Computed values

Calculations on a Zn atom (bonded to 4 O at 1.95 to 2.04 Å) in amorphous InGaZnO_x (In/Ga/Zn molar ratio 3/1/2) (non-defective cell, melt-quench realization 1) with r2SCAN with semicore states (remark: such values missed their lab check; a learned potential made the glass) yield a ⁶⁷Zn quadrupole coupling constant (C_Q) of -16.0 MHz.
Calculations on a Zn atom (bonded to 4 O; 2.53 Å from the defect) at interstitial H (charge -1; as a hydroxyl; nearest metals Zn at 2.4 Å, Zn at 2.5 Å, Zn at 2.6 Å, Zn at 2.8 Å and Ga at 2.8 Å) in amorphous GaZnO_x (Ga/Zn = 2/1) with HSE06 on r2SCAN geometries (remark: such values missed their lab check; a learned potential made the glass; metals trap two of the electrons, and in HSE06 such forms are almost never as stable as charge +1; includes a lasting rearrangement of the glass) yield a ⁶⁷Zn quadrupole coupling constant (C_Q) of 29.2 MHz.
With LAK on r2SCAN geometries, we obtain for a Zn atom (bonded to 4 O at 1.88 to 2.02 Å) in InGaZnO₄ in a low-density amorphous state at 5.24 g/cm³ (non-defective cell, melt-quench realization 1) (remark: such values missed their lab check; a learned potential made the glass) a ⁶⁷Zn quadrupole coupling constant (C_Q) of -19.0 MHz.
With LAK on r2SCAN geometries, we obtain for a Zn atom (bonded to 4 O at 1.92 to 2.16 Å) in amorphous Ga-Zn oxide (Ga:Zn = 1:1) (defect-free, quenched sample 1) (remark: such values missed their lab check; a learned potential made the glass) a ⁶⁷Zn quadrupole coupling constant (C_Q) of 26.6 MHz.
With LAK on r2SCAN geometries, we obtain for a Zn atom (bonded to 3 O; to 4 O without the defect; 3.74 Å from the defect) at an O vacancy holding one H (charge -1; as H on metal; the missing O was bonded to 1 In and 3 Zn; nearest metals Zn at 1.8 Å, Zn at 2.2 Å, In at 2.3 Å, Zn at 2.5 Å and Zn at 3.1 Å) in amorphous InZnO_x (In/Zn = 1/5) (remark: such values missed their lab check; a learned potential made the glass; it may ionize in a larger cell; metals trap two of the electrons, and in HSE06 such forms are almost never as stable as charge +1) a ⁶⁷Zn quadrupole coupling constant (C_Q) of 22.7 MHz.
Calculations on a Zn atom (neighbours O at 1.94, 1.97, 2.07 and 2.42 Å; H at 1.64 Å; nearest metal Zn at 2.93 Å; 1.64 Å from the defect) at an O vacancy holding one H (charge +1; as H on metal; the missing O was bonded to 1 In and 3 Zn; nearest metals Zn at 1.8 Å, In at 2.1 Å, Zn at 2.4 Å, Zn at 2.4 Å and In at 3.6 Å) in amorphous InGaZnO_x (In/Ga/Zn molar ratio 5/1/6) with HSE06 on r2SCAN geometries (remark: such values missed their lab check; a learned potential made the glass) yield a ⁶⁷Zn quadrupole coupling constant (C_Q) of -18.2 MHz and an asymmetry ηQ of the quadrupole coupling tensor of 0.13.
With DFT (r2SCAN), we obtain for a Zn atom (bonded to 4 O; 3.30 Å from the defect) at an O vacancy (charge +2; the missing O was bonded to 2 In and 2 Zn; nearest metals Zn at 2.3 Å, In at 2.6 Å, Zn at 2.8 Å, In at 2.8 Å and Ga at 3.1 Å) in amorphous InGaZnO_x (In/Ga/Zn molar ratio 5/1/3) (remark: such values missed their lab check; a learned potential made the glass; includes a lasting rearrangement of the glass) a ⁶⁷Zn quadrupole coupling constant (C_Q) of -21.3 MHz and an asymmetry ηQ of the quadrupole coupling tensor of 0.56.
Calculations on a Zn atom (with a share of the trapped electrons; neighbours O at 1.95, 2.05 and 2.42 Å; nearest metal In at 2.73 Å; 3.73 Å from the defect) at interstitial H (charge -1; as a hydroxyl; nearest metals Ga at 2.3 Å, Ga at 2.8 Å, In at 2.9 Å, Zn at 2.9 Å and In at 3.3 Å) in amorphous InGaZnO_x (In/Ga/Zn molar ratio 2/2/1) with DFT (r2SCAN) (remark: such values missed their lab check; a learned potential made the glass; metals trap two of the electrons, and in HSE06 such forms are almost never as stable as charge +1; includes a lasting rearrangement of the glass) yield a ⁶⁷Zn quadrupole coupling constant (C_Q) of 27.6 MHz and an asymmetry ηQ of the quadrupole coupling tensor of 0.67.
With LAK on r2SCAN geometries, we obtain for a Zn atom (bonded to 3 O; to 4 O without the defect; 1.62 Å from the defect) at an O vacancy (charge 0; the missing O was bonded to 1 Ga and 2 Zn; nearest metals Ga at 1.6 Å, Zn at 1.6 Å, Zn at 2.8 Å, Zn at 3.0 Å and Zn at 3.3 Å) in amorphous InGaZnO_x (In/Ga/Zn molar ratio 2/1/1) (remark: such values missed their lab check; a learned potential made the glass) a ⁶⁷Zn quadrupole coupling constant (C_Q) of 16.8 MHz.
Calculations on a Zn atom (bonded to 4 O; 3.02 Å from the defect) at an O vacancy holding two H (charge 0; as two H on metals; the missing O was bonded to 1 In and 3 Zn; nearest metals Zn at 1.9 Å, Zn at 2.1 Å, Zn at 2.2 Å, In at 2.3 Å and Zn at 3.0 Å) in amorphous InZnO_x (In/Zn = 1/3) with DFT (r2SCAN) (remark: such values missed their lab check; a learned potential made the glass) yield a ⁶⁷Zn quadrupole coupling constant (C_Q) of 9.5 MHz and an asymmetry ηQ of the quadrupole coupling tensor of 0.81.
With HSE06 on r2SCAN geometries, we obtain for a Zn atom (bonded to 4 O at 1.87 to 2.11 Å) in amorphous GaZnO_x (Ga/Zn = 1/5) (non-defective cell, melt-quench realization 2) (remark: such values missed their lab check; a learned potential made the glass; the sign means little, as η is near 1) a ⁶⁷Zn quadrupole coupling constant (C_Q) of 23.4 MHz.
Calculations on a Zn atom (bonded to 4 O; 3.44 Å from the defect) at an O vacancy holding one H (charge -1; as H on metal; the missing O was bonded to 1 Ga and 3 Zn; nearest metals Zn at 1.5 Å, Zn at 1.6 Å, Zn at 1.8 Å, Zn at 2.0 Å and Zn at 3.3 Å) in amorphous GaZnO_x (Ga/Zn = 1/2) with LAK on r2SCAN geometries (remark: such values missed their lab check; a learned potential made the glass; metals trap two of the electrons, and in HSE06 such forms are almost never as stable as charge +1; the sign means little, as η is near 1) yield a ⁶⁷Zn quadrupole coupling constant (C_Q) of 9.9 MHz.
Calculations on a Zn atom (bonded to 5 O at 1.94 to 2.11 Å) in amorphous InZnO_x (In/Zn = 1/2) (non-defective cell, melt-quench realization 1) with r2SCAN with semicore states (remark: such values missed their lab check; a learned potential made the glass) yield a ⁶⁷Zn quadrupole coupling constant (C_Q) of 11.8 MHz.
With DFT (r2SCAN), we obtain for a Zn atom (bonded to 5 O; 3.63 Å from the defect) at an O vacancy (charge +2; the missing O was bonded to 2 In, 1 Ga and 1 Zn; nearest metals In at 1.9 Å, Zn at 2.0 Å, Ga at 2.4 Å, In at 2.6 Å and Zn at 3.2 Å) in amorphous In-Ga-Zn oxide (In:Ga:Zn = 1:1:4) (remark: such values missed their lab check; a learned potential made the glass) a ⁶⁷Zn quadrupole coupling constant (C_Q) of 22.8 MHz and an asymmetry ηQ of the quadrupole coupling tensor of 0.67.
With HSE06 on r2SCAN geometries, we obtain for a Zn atom (bonded to 4 O; 2.51 Å from the defect) at interstitial H (charge +1; as a hydroxyl; nearest metals Zn at 2.2 Å, Zn at 2.5 Å, In at 2.6 Å, In at 2.8 Å and In at 2.8 Å) in amorphous InGaZnO_x (In/Ga/Zn molar ratio 1/1/2) (remark: such values missed their lab check; a learned potential made the glass) a ⁶⁷Zn quadrupole coupling constant (C_Q) of -30.1 MHz.
With HSE06 on r2SCAN geometries, we obtain for a Zn atom (bonded to 4 O; 2.84 Å from the defect) at interstitial H (charge -1; as a hydroxyl; nearest metals Zn at 2.4 Å, Zn at 2.5 Å, Zn at 2.8 Å, In at 2.9 Å and Ga at 2.9 Å) in amorphous InGaZnO_x (In/Ga/Zn molar ratio 1/3/2) (remark: such values missed their lab check; a learned potential made the glass; metals trap two of the electrons, and in HSE06 such forms are almost never as stable as charge +1) a ⁶⁷Zn quadrupole coupling constant (C_Q) of 13.5 MHz.